compound & space group & method & result \\
\hline
tetragonal Na$_{2}$ThPuF$_{8}$ & I-4m2 & r²SCAN+U & on-site magnetic moment m_Th 0.07 μ_B; on-site magnetic moment m_Pu 5.16 μ_B \\
monoclinic FeTaNb$_{2}$Se$_{10}$ & Pm & r²SCAN+rVV10 & on-site magnetic moment m_Fe 2.73 μ_B; on-site magnetic moment m_Ta -0.23 μ_B \\
monoclinic NiRh$_{2}$Ir$_{3}$ & C2/c & DFT-r2SCAN & on-site magnetic moment m_Ni 0.75 μ_B; on-site magnetic moment m_Rh 0.19 μ_B \\
hexagonal Rb$_{3}$V$_{2}$Br$_{9}$ & P6$_{3}$/mmc & r²SCAN+U+rVV10 & on-site magnetic moment m_V 1.81 μ_B \\
tetragonal MnFeSi$_{4}$ & P4/mmm & DFT-r2SCAN & on-site magnetic moment m_Mn 0.74 μ_B; on-site magnetic moment m_Fe 0.20 μ_B \\
tetragonal Co$_{2}$VIn & P4/mmm & DFT-r2SCAN & on-site magnetic moment m_V 0.33 μ_B \\
trigonal CsGaUBr$_{6}$ & P-31c & r²SCAN+U & on-site magnetic moment m_U 1.98 μ_B \\
monoclinic CoMn$_{2}$Te$_{4}$ & C2/m & DFT-r2SCAN & on-site magnetic moment m_Co 1.49 μ_B; on-site magnetic moment m_Mn 4.05 μ_B \\
monoclinic Li$_{2}$CuUS$_{4}$ & P2/m & DFT-r2SCAN & on-site magnetic moment m_Cu -0.18 μ_B; on-site magnetic moment m_U 1.40 μ_B \\
cubic Ba$_{4}$GaNb$_{3}$O$_{12}$ & Im-3m & DFT-r2SCAN & on-site magnetic moment m_Nb 0.32 μ_B \\
tetragonal Ba$_{2}$EuO$_{3}$Br & P4/nmm & DFT-r2SCAN & on-site magnetic moment m_Eu 5.89 μ_B \\
orthorhombic Ta$_{6}$Cr$_{5}$Mn & Immm & DFT-r2SCAN & on-site magnetic moment m_Mn 0.50 μ_B \\